compound & space group & case & theory & result \\
\hline
PdCo3GeSi3 & R3 & +2% biaxial strain in the (0001) plane, other dimensions held & DFT (PBE) & mean distance to the nearest neighbour 2.359 Å; shortest distance from Pd to its first shell of neighbours 2.480 Å; longest distance from Pd to its first shell of neighbours 2.903 Å \\
WMoN2 & Pmm2 & +2% biaxial strain in the (010) plane, other dimensions held & DFT (PBE) & mean distance to the nearest neighbour 2.200 Å; shortest distance from Mo to its first shell of neighbours 2.217 Å; longest distance from Mo to its first shell of neighbours 2.274 Å \\